Crystal; Symmetry; System; Method; Remark; Result
magnetite (Fe3O4); Fd-3m; -; GGA-PBEsol; doubtful; density of electronic states g(E) within roughly 0.4 eV on either side of the Fermi level 0.450 states/eV per atom
InAgOTe; P3m1; -; GGA-PBEsol; -; mean atomic volume 22 A^3/atom
Ga2SeS; P63mc; +2% uniaxial strain along [1-100]; PBE+D3; -; conduction-band effective mass 0.14 m₀
Mn3Co2PtGe6; Cmmm, orthorhombic; -; optB88-vdW; -; "density of electronic states g(E) within roughly 0.4 eV on either side of the Fermi level 0.555 states/eV per atom; degree of spin polarisation around E_F 8.41 %; highest spin moment of any atom 2.007 Bohr magnetons"
BiSb3Se3Te3; -; 2D form, uniaxially strained in-plane by +3%, normal to a shortest lattice vector, remaining dimensions unchanged; HSE06@PBE; doubtful; E_vac − E_VBM 5.7 eV
ordered Cd2MnS1.5Se1.5; P3m1, trigonal; -; revTPSS; -; net magnetic moment μ 0.8 μB/atom
ordered Cd0.5Zn0.5Ga2O4; F-43m, cubic; -; GGA-PBE; -; E_form -1.7 eV/atom
L12 Pd3Au; Pm-3m, cubic; -; PW91; -; density of electronic states g(E) within roughly 0.2 eV on either side of the Fermi level 1.318 states/eV per atom